DFT results

- Cu4Co3Ni (P4/mmm): DFT-PBE volume 11.4 Å³ per atom
- MgCd2ZnO4 (Pm), -1.6% biaxial strain in the (100) plane: DFT-PBEsol longest distance from Cd to its first shell of neighbours 2.210 Å, strain normal to the (100) plane 2.611 %